r2SCAN gives Li2HfS3 (C2/c) a NN Hf–S separation of 2.53 Å and a NN Li–S separation of 2.56 Å.